Simulation summary

c-boron phosphide, H_i, charge -1 by PBEsol (remark: from a small supercell, whose images affect the defect strongly) => distance from H to P (the 4 nearest P) 1.92 Å, stretching force constant between H and P (the 4 nearest P) -0.6 eV/Å², distance from H to B (the 6 nearest B) 2.29 Å, stretching force constant between H and B (the 6 nearest B) 1.5 eV/Å²